First-principles data

amorphous InGaZnO4 (cooled at 270 K/ps), O atom (bonded to 2 In and 1 Ga at 1.83 to 2.17 Å), defect-free, quenched sample 8 by r2SCAN (remark: such values missed their lab check; a learned potential made the glass) -> C_Q(¹⁷O) 5.10 MHz, asymmetry parameter of the nuclear quadrupole interaction 0.39
SiI3OC(CH3)(CHC(CH3)(O))* → acac* + SiI3* on the Si-terminated IrSi(011) surface (b < a < c), acac: acetylacetonate by harmonic transition-state theory on RPBE//rev-vdW-DF2 (remark: a lower, chelated state may have been missed; only an estimate, as no saddle converged; further bonds break past the saddle) -> base-10 logarithm of the forward reaction rate constant in s⁻¹ at 200 °C 2.2, base-10 logarithm of the forward reaction rate constant in s⁻¹ at 300 °C 4.0, base-10 logarithm of the forward reaction rate constant in s⁻¹ at 400 °C 5.3
face-centered cubic Ag, at the r2SCAN equilibrium geometry by HSE06 -> ⟨vF⟩ 16.8 ×10⁵ m/s
SiHCl3 adsorbed on bare NiAl(110), coverage 1.08 per nm², intact by r²SCAN+rVV10 (remark: at best metastable, as a reacted form is lower in r2SCAN+rVV10) -> Bader charge on the adsorbate (net, positive for electron loss) -0.05 e, change in surface work function due to the adsorbate -0.44 eV
a-Al2O3/a-InGaZnO4 stack, O atom (bonded to 3 Al at 1.80 to 1.98 Å; 4.7 Å from the defect's centre; 1.2 Å into the amorphous Al2O3 from the interface) at an O vacancy (charge +2; 2.0 Å into the amorphous Al2O3 from the interface) in a stack by HSE06 (remark: one small model of the interface; includes a wider rearrangement of the stack) -> ground-state O partial charge from intrinsic atomic orbitals -0.89 e
amorphous 10:1:1 indium-gallium-zinc oxide, O atom (neighbours In at 2.08 Å (which has 4 O), Zn at 2.09 Å (5 O), In at 2.11 Å (5 O), In at 2.52 Å (6 O)), sample 3, generated by quenching, no defect introduced by LAK ΔSCF on r²SCAN geometries (remark: not checked against measurements; a learned potential made the glass) -> O 1s binding energy relative to the average for oxygen in the defect-free film 0.04 eV
wurtzite AlN with Ga on 83.3% of the cation sites, stress-free, one quasi-random Ga40Al8N48 cell, single domain by r2SCAN (remark: not checked against measurements) -> e33 0.81 C m⁻², e31 -0.43 C m⁻², e15 -0.30 C m⁻², e31,f -0.63 C m⁻²
bare AlN(10-10) surface, surface Al atom (bonded to 3 N, and to N of the adsorbate; 0.1 Å above the adsorbate-free surface's top heavy atom) beside intact adsorbed SiMe3(NMe2), coverage 1.08 × 10¹⁴ cm⁻² by PBEsol ΔSCF on r²SCAN+rVV10 geometries (remark: its lab check passed, but had no case like this; its calibration, in a metal, may not carry over; at best metastable, as a reacted form is lower) -> Al 2p3/2 XPS peak position on a binding-energy scale zeroed at the adsorbate-free surface's vacuum level and calibrated with one measured line 77.84 eV
a-In2O3, O atom (bonded to 4 In; 3.16 Å from the defect) at interstitial H (charge +1; as a hydroxyl; nearest metals In at 2.5 Å, In at 2.6 Å, In at 2.7 Å, In at 2.7 Å and In at 2.7 Å) by r2SCAN (remark: not checked against measurements; a learned potential made the glass; without the cell's charged background, about 0.2 eV higher per unit of positive charge; with the core hole its sign may differ) -> initial-state chemical shift of the O 1s binding energy from its mean in the defect-free film 0.01 eV, initial-state O 1s core-level shift (CLS) from the same atom's binding energy in the pristine structure -0.02 eV
ZrNiSi in No. 62, after r2SCAN structural relaxation, unit cell with b < a < c by r²SCAN + spin-orbit coupling -> ⟨vF⟩ 2.61 ×10⁵ m/s
LiAuSn in No. 194, at the r2SCAN equilibrium geometry by r²SCAN + Boltzmann transport with a constant mean free path (remark: this method missed its lab check) -> Hall carrier density at 295 K from the absolute value of the average Hall coefficient 3.05 ×10²² cm⁻³, Hall mobility μH at 295 K per nanometer of mean free path 1.54 cm²/Vs
the reaction cyclo[CH2CH2CH2CH2CH2CH2]* → cyclo[CH2CH2CH2CH2CH2CH]* + H* on Si-terminated TiSi(210) (axes b < c < a) by rev-vdW-DF2 (remark: this method missed its lab check) -> ETS − EIS, with the adsorbed reactant as initial state 1.13 eV, ETS relative to the gas-phase reactant 0.54 eV
amorphous 1:3:2 indium-gallium-zinc oxide, O atom (neighbours Ga at 1.90 Å (which has 5 O), Ga at 1.94 Å (4 O), Zn at 2.18 Å (4 O), In at 2.25 Å (5 O); 1.91 Å from the defect) at an O vacancy (charge +2; the missing O was bonded to 3 Ga; nearest metals Ga at 1.9 Å, Ga at 1.9 Å, Ga at 2.4 Å, Zn at 2.7 Å and Zn at 3.1 Å), broadening = 1 eV, energy calibrated to expt. ZnO peak by r²SCAN with half a core hole (remark: not checked against measurements; a learned potential made the glass) -> O K-edge XAS peak cross-section (1st of 2 peaks) 1.37 Mb, maximum cross-section σ_max of O K-edge absorption peak 2 of 2 1.02 Mb
HBr/InP(110) adsorption system with a bare substrate, non-dissociative adsorption, θ = 0.68 nm⁻² by r²SCAN+rVV10 (remark: at best metastable, as a reacted form is lower in r2SCAN+rVV10) -> Bader charge on the adsorbate (net, positive for electron loss) 0.03 e, adsorption-induced change in vacuum level, ΔE_vac -0.31 eV
amorphous 1:4:1 indium-gallium-zinc oxide, 12 non-hydroxyl O atoms (those within 4 Å of the defect) at interstitial H (charge -1; as a hydroxyl; nearest metals Ga at 2.4 Å, Zn at 2.5 Å, Zn at 2.5 Å, Ga at 2.8 Å and In at 3.0 Å) by r2SCAN (remark: not checked against measurements; a learned potential made the glass; it may ionize in a larger cell; metals trap two of the electrons, and in HSE06 such forms are almost never as stable as charge +1; without the cell's charged background, about 0.2 eV higher per unit of positive charge) -> average defect-induced change in the initial-state O 1s binding energy of the same atoms 0.02 eV
SiO2, recoiling O atom, α-quartz structure, bonded to 2 Si, 180-atom cell at 0 K, kicked along [0.45 0.55 -1 -0.62], 48° from pointing at a bonded neighbour, on a line that passes 0.6 Å from the O atom 4.5 Å ahead, one trajectory after a recoil of 22.6 eV by r²SCAN molecular dynamics -> elapsed time t at peak PE 63.7 fs, displacement of the primary knock-on atom from its lattice site at maximum potential energy 4.28 Å, O–O distance of closest approach in the simulation cell 1.42 Å, minimum O–Si pair separation r_min attained in the simulation box 1.33 Å, Si–Si distance of closest approach in the simulation cell 2.18 Å